Calculated properties

compound; space group; method; result
L12 Pd3Pt; Pm-3m; SevenNet-l3i5 (machine-learned potential); "G_VRH 56.96 GPa; VRH Young's modulus 155.3 GPa; c11 229.7 GPa; c12 168.7 GPa; c44 86.39 GPa; Voigt-Reuss-Hill Poisson ratio ν_VRH 0.363"
trigonal BaSr2Ti3O9; P-3m1, no. 164; SevenNet-0 (machine-learned potential); "G_VRH 98.15 GPa; VRH Young's modulus 245.4 GPa; c11 297.3 GPa; c12 98.51 GPa; c13 96.75 GPa; c33 296.5 GPa"
hexagonal Ni3Co3Al2; P-6m2, no. 187; SevenNet-l3i5 (machine-learned potential); "G_VRH 53.17 GPa; VRH Young's modulus 145.5 GPa; c11 251.7 GPa; c12 176.3 GPa; c13 120.3 GPa; c33 313.9 GPa"
orthorhombic BaEuAl8; Cmmm, no. 65; PET-OMat-S (machine-learned potential); "G_VRH 27.04 GPa; VRH Young's modulus 69.55 GPa"
Fe3CoNi2; P4/mmm; MEAM (force field); "G_VRH 66.01 GPa; VRH Young's modulus 177.5 GPa; c11 335.7 GPa; c12 82.28 GPa; c13 150.0 GPa; c33 276.3 GPa"
rhombohedral TiCuNi2; R3m, no. 160; PET-OMat-S (machine-learned potential); "G_VRH 40.17 GPa; VRH Young's modulus 110.6 GPa; c11 220.0 GPa; c12 110.8 GPa; c13 101.4 GPa; c33 289.0 GPa"
delafossite CuInO2; -; MACE-MPA-0 (machine-learned potential); "G_VRH 32.04 GPa; VRH Young's modulus 87.52 GPa; c11 145.6 GPa; c12 64.61 GPa; c13 83.16 GPa; c33 279.6 GPa"
trigonal Ba3TiSn2O9; P-3m1, no. 164; SevenNet-l3i5 (machine-learned potential); "G_VRH 92.43 GPa; VRH Young's modulus 229.3 GPa; c11 273.0 GPa; c12 86.39 GPa; c13 82.22 GPa; c33 278.4 GPa"